Formula & Space group & Case & Theory & Result \\
\hline
BaAl$_2$Ga$_2$O$_7$ & P6$_3$/m & - & HSE06 & calculated smallest direct gap 5.811 eV; hole mass (harmonic mean over directions) 2.186 m_e \\
Hf$_4$SnS$_9$Se & P3m1 & at 6 gigapascals & HSE06+D3 & calculated smallest direct gap 2.140 eV; hole mass (harmonic mean over directions) 0.315 m_e \\
Ga3Se2S & P3m1 & at 3 GPa & M08-SO & calculated smallest direct gap 4.029 eV \\
Sn$_3$Sc$_6$Te$_{11}$Se & Cm & - & LDA & calculated smallest direct gap 0.721 eV \\